Q: What does DFT-PBEsol give for KNa2Ag3O6 (C2/m)?
A: The hole mass (harmonic mean over directions) is 1.750 m_e.

Task: estimate the PET-OMat-S (machine-learned potential) result for VNi3AlGa (P4mm) (remark: without LO-TO splitting).
Answer: highest zone-center phonon 322 cm⁻¹

Task: estimate the DFT-HSE06 result for stannite Ag2ZnSiSe4.
Answer: theoretical smallest direct gap 1.495 eV

Q: What does DFT-HSE06 give for PbTiAs2O8 (C2/m) ((010) biaxial strain, ε = +1.5%)?
A: The longest distance from O to its first shell of neighbours is 1.884 Å and the strain normal to the (010) plane is -0.749 %.